DFT results

amorphous InGaZnO_x (In/Ga/Zn molar ratio 3/2/1), O atom (bonded to 1 In and 3 Ga at 1.90 to 2.22 Å), defect-free, quenched sample 4 by HSE06 on r2SCAN geometries (remark: such values missed their lab check; a learned potential made the glass) -> ¹⁷O quadrupole coupling C_Q (eQV_zz/h) 4.00 MHz
amorphous Ga-Zn oxide (Ga:Zn = 5:1), O atom (bonded to 3 Ga; 3.60 Å from the defect) at an O vacancy with one H 2.1 Å away (charge -1; as H on metal; the missing O was bonded to 3 Ga; the metals nearest to the vacant site are Ga at 1.5 Å, Ga at 1.6 Å, Ga at 2.1 Å, Ga at 3.2 Å and Zn at 3.3 Å) by LAK on r2SCAN geometries (remark: such values missed their lab check; a learned potential made the glass; metals trap two of the electrons) -> ¹⁷O quadrupole coupling C_Q (eQV_zz/h) 5.20 MHz
amorphous InGaZnO_x (In/Ga/Zn molar ratio 2/3/1), O atom (bonded to 2 In and 2 Ga; to 1 In and 2 Ga without the defect; 3.05 Å from the defect) at an O vacancy with one H 3.0 Å away (charge -1; as H on metal; the missing O was bonded to 2 Ga and 1 Zn; the metals nearest to the vacant site are Zn at 1.8 Å, In at 2.0 Å, In at 2.5 Å, Ga at 3.3 Å and Ga at 3.5 Å) by HSE06 on r2SCAN geometries (remark: such values missed their lab check; a learned potential made the glass; metals trap two of the electrons, and in HSE06 such forms are almost never as stable as charge +1; includes a lasting rearrangement of the glass) -> ¹⁷O quadrupole coupling C_Q (eQV_zz/h) -2.58 MHz
amorphous In-Ga-Zn oxide (In:Ga:Zn = 1:4:1), O atom (bonded to 1 In, 1 Ga and 2 Zn; 3.92 Å from the defect) at interstitial H (charge +1; as a hydroxyl; nearest metals Ga at 2.3 Å, In at 2.5 Å, In at 2.5 Å, Ga at 2.6 Å and Ga at 2.8 Å) by LAK on r2SCAN geometries (remark: such values missed their lab check; a learned potential made the glass) -> ¹⁷O quadrupole coupling C_Q (eQV_zz/h) 4.14 MHz
amorphous In-Zn mixed oxide with a molar In-to-Zn ratio of 2:1, O atom (bonded to 3 In at 2.04 to 2.15 Å), defect-free, quenched sample 6 by DFT (r2SCAN) (remark: such values missed their lab check; a learned potential made the glass) -> ¹⁷O quadrupole coupling C_Q (eQV_zz/h) 6.01 MHz, EFG asymmetry parameter η 0.63
amorphous In-Ga mixed oxide with a molar In-to-Ga ratio of 2:1, O atom (bonded to 2 In and 2 Ga; 2.43 Å from the defect) at interstitial H (charge +1; as a hydroxyl; nearest metals In at 2.5 Å, In at 2.6 Å, In at 2.8 Å, Ga at 2.8 Å and In at 3.1 Å) by LAK on r2SCAN geometries (remark: such values missed their lab check; a learned potential made the glass) -> ¹⁷O quadrupole coupling C_Q (eQV_zz/h) -2.21 MHz
amorphous In-Zn mixed oxide with a molar In-to-Zn ratio of 5:1, O atom (bonded to 3 In and 1 Zn at 2.02 to 2.44 Å), defect-free, quenched sample 7 by HSE06 on r2SCAN geometries (remark: such values missed their lab check; a learned potential made the glass; the sign means little, as η is near 1) -> ¹⁷O quadrupole coupling C_Q (eQV_zz/h) 2.88 MHz
amorphous InGaZnO_x (In/Ga/Zn molar ratio 2/1/2), O atom (bonded to 3 In at 2.10 to 2.18 Å), defect-free, quenched sample 5 by HSE06 on r2SCAN geometries (remark: such values missed their lab check; a learned potential made the glass) -> ¹⁷O quadrupole coupling C_Q (eQV_zz/h) 4.24 MHz
amorphous InGaZnO_x (In/Ga/Zn molar ratio 10/1/1), O atom (bonded to 3 In and 1 Zn; 3.26 Å from the defect) at an O vacancy holding one H (charge -1; as H on metal; the missing O was bonded to 2 In and 1 Ga; nearest metals In at 1.6 Å, In at 2.1 Å, Ga at 2.4 Å, Zn at 3.6 Å and In at 3.9 Å) by LAK on r2SCAN geometries (remark: such values missed their lab check; a learned potential made the glass; it may ionize in a larger cell; metals trap two of the electrons, and in HSE06 such forms are almost never as stable as charge +1) -> ¹⁷O quadrupole coupling C_Q (eQV_zz/h) 2.08 MHz
amorphous In-Ga oxide (In:Ga = 1:1), O atom (bonded to 2 In and 1 Ga; 3.82 Å from the defect) at interstitial H (charge +1; as a hydroxyl; nearest metals Ga at 2.4 Å, In at 2.6 Å, In at 2.6 Å, In at 2.7 Å and In at 2.9 Å) by HSE06 on r2SCAN geometries (remark: such values missed their lab check; a learned potential made the glass) -> ¹⁷O quadrupole coupling C_Q (eQV_zz/h) 3.98 MHz
amorphous In-Ga mixed oxide with a molar In-to-Ga ratio of 3:1, O atom (bonded to 1 In and 2 Ga; 2.64 Å from the defect) at interstitial H (charge -1; as H on metal; nearest metals In at 1.8 Å, Ga at 2.1 Å, In at 2.7 Å, In at 2.9 Å and In at 3.3 Å) by LAK on r2SCAN geometries (remark: such values missed their lab check; a learned potential made the glass; usually not the lowest form at this charge) -> ¹⁷O quadrupole coupling C_Q (eQV_zz/h) 5.68 MHz
amorphous InGaZnO4, O atom (bonded to 1 In, 1 Ga and 1 Zn; 3.06 Å from the defect) at an O vacancy with one H 3.5 Å away (charge -1; as H on metal; the missing O was bonded to 3 In and 1 Ga; the metals nearest to the vacant site are In at 1.6 Å, In at 1.8 Å, In at 2.2 Å, Zn at 3.5 Å and Ga at 3.6 Å) by HSE06 on r2SCAN geometries (remark: such values missed their lab check; a learned potential made the glass; metals trap two of the electrons, and in HSE06 such forms are almost never as stable as charge +1; the sign means little, as η is near 1) -> ¹⁷O quadrupole coupling C_Q (eQV_zz/h) 5.10 MHz
amorphous In-Ga mixed oxide with a molar In-to-Ga ratio of 1:5, O atom (bonded to 1 In and 2 Ga; 3.56 Å from the defect) (the lower in coupling of 2 such) at an O vacancy holding one H (charge +1; as H on metal; the missing O was bonded to 3 Ga; nearest metals Ga at 1.8 Å, Ga at 1.9 Å, Ga at 2.2 Å, Ga at 3.6 Å and Ga at 3.8 Å) by LAK on r2SCAN geometries (remark: such values missed their lab check; a learned potential made the glass) -> ¹⁷O quadrupole coupling C_Q (eQV_zz/h) 5.02 MHz
amorphous InGaZnO_x (In/Ga/Zn molar ratio 3/1/2), O atom (bonded to 1 In and 2 Ga; 2.75 Å from the defect) at an O vacancy holding two H (charge 0; as two H on metals; the missing O was bonded to 4 In; nearest metals In at 2.1 Å, In at 2.2 Å, In at 2.5 Å, In at 2.5 Å and Ga at 3.6 Å) by DFT (r2SCAN) (remark: such values missed their lab check; a learned potential made the glass) -> ¹⁷O quadrupole coupling C_Q (eQV_zz/h) 5.71 MHz, EFG asymmetry parameter η 0.21
amorphous Ga-Zn mixed oxide with a molar Ga-to-Zn ratio of 2:1, O atom (bonded to 2 Ga and 1 Zn at 1.83 to 1.95 Å) (the 4th highest in coupling of 4 such), defect-free, quenched sample 6 by DFT (r2SCAN) (remark: such values missed their lab check; a learned potential made the glass) -> ¹⁷O quadrupole coupling C_Q (eQV_zz/h) 4.62 MHz, EFG asymmetry parameter η 0.36
amorphous In-Zn oxide (In:Zn = 1:1), O atom (bonded to 2 In and 2 Zn; 2.47 Å from the defect) at interstitial H (charge -1; as H on metal; nearest metals Zn at 1.6 Å, In at 2.0 Å, In at 2.7 Å, Zn at 2.7 Å and Zn at 2.8 Å) by DFT (r2SCAN) (remark: such values missed their lab check; a learned potential made the glass; usually not the lowest form at this charge; includes a lasting rearrangement of the glass) -> ¹⁷O quadrupole coupling C_Q (eQV_zz/h) -1.33 MHz, EFG asymmetry parameter η 0.84